Simulation summary

Task: estimate the rev-vdW-DF2 with HSE06 band edges result for the Sr$_\text{Bi}$ defect in rhombohedral Bi$_{2}$Se$_{3}$ (R$\bar{3}$m, #166) (Δμ$_{i}$ = 0 for all elements, relative to the elemental phases) (remark: not checked against measurements).
Answer: formation energy with the Fermi level at midgap -2.77 eV and energetically most favorable charge state, Fermi level halfway between VBM and CBM -1 e

Q: What does r2SCAN+rVV10 with HSE06 band edges give for the Ag$_\text{i}$ defect in galena (PbS) (Δμ$_{i}$ = 0 for all elements, relative to the elemental phases) (remark: a lower state may be missing; not checked against measurements)?
A: The formation energy with the Fermi level at midgap is 1.37 eV and the energetically most favorable charge state, Fermi level halfway between VBM and CBM is 1 e.

Task: estimate the r2SCAN with HSE06 band edges result for the Pt$_\text{i}$ defect in cubic ZnS (Δμ$_{i}$ = 0 for all elements, relative to the elemental phases) (remark: a lower state may be missing; not checked against measurements).
Answer: formation energy with the Fermi level at midgap 2.47 eV and energetically most favorable charge state, Fermi level halfway between VBM and CBM 0.00 e

Q: What does r2SCAN with HSE06 band edges give for As on Mg's site in MgZn3Se4 (P-43m) (an ordered alloy, with the pure elements as reservoirs) (remark: not checked against measurements)?
A: The formation energy with the Fermi level at midgap is 4.02 eV and the energetically most favorable charge state, Fermi level halfway between VBM and CBM is 1 e.

Q: What does HSE give for interstitial Ag in Bi3SbTe6 (R-3m) (an ordered alloy, with the pure elements as reservoirs) (remark: a lower state may be missing; not checked against measurements)?
A: The formation energy with the Fermi level at midgap is 0.22 eV, the energetically most favorable charge state, Fermi level halfway between VBM and CBM is 1 e and the charge-state +1 formation energy (E$_{F}$ at the VB maximum) is -0.14 eV.

Task: estimate the r2SCAN+rVV10 with HSE06 band edges result for the H$_\text{i}$ defect in BiSbTe$_{3}$ (P2/m, #10) (ordered compound, μ$_{i}$ set to the pure elements) (remark: an unsure finite-size correction; a lower state may be missing; not checked against measurements).
Answer: formation energy with the Fermi level at midgap 0.88 eV and energetically most favorable charge state, Fermi level halfway between VBM and CBM 1 e

Q: What does rev-vdW-DF2 with HSE06 band edges give for Sr on Li's site in ferroelectric LiTaO3 (R3c) (with the pure elements as reservoirs) (remark: not checked against measurements)?
A: The formation energy with the Fermi level at midgap is -1.24 eV and the energetically most favorable charge state, Fermi level halfway between VBM and CBM is 1 e.

Q: What does r2SCAN with HSE06 band edges give for Pb on Al's site in luzonite Ga3AlAs4 (P-43m) (an ordered alloy, with the pure elements as reservoirs) (remark: not checked against measurements)?
A: The formation energy with the Fermi level at midgap is 2.03 eV and the energetically most favorable charge state, Fermi level halfway between VBM and CBM is 1 e.